First-principles data

alpha-quartz SiO2 (space group P3221), Al on Si's site next to C on O's site, charge +3, C1 symmetry, atom: the defect's C, with 1 O and 1 Si as neighbours by DFT (r2SCAN) (remark: the structure may be metastable in r2SCAN) → bond angle θ(O-C-Si) 167 °